Simulation summary

4H-silicon carbide, C_Si-Cl_C associate, 4H polytype, charge +2, spin 1/2, on the hexagonal site of Si and the quasi-cubic site of C, about Cs symmetry, nucleus: Si with 4 C at 1.90 to 1.98 Å, 3.2 Å from the atom with the most spin by HSE06 hybrid DFT (remark: the isotropic part lacks core polarization) → principal ²⁹Si hyperfine value (smallest in size) -110 MHz, principal ²⁹Si hyperfine value (middle in size) -110 MHz, principal ²⁹Si hyperfine value (largest in size) -128 MHz
diamond cubic Si [Fd-3m], N on Si's site next to Se on Si's site, charge 0, spin 1/2, about C3v symmetry, nucleus: Si with 3 Si at 2.33 to 2.35 Å and 1 Se at 2.42 Å, with the most spin, mean of 3 alike by HSE06 hybrid DFT (remark: the cell is far too small for this state; sensitive to the k-mesh; the isotropic part lacks core polarization) → principal ²⁹Si hyperfine value (smallest in size) -6.20 MHz, principal ²⁹Si hyperfine value (middle in size) -6.27 MHz, principal ²⁹Si hyperfine value (largest in size) -24.1 MHz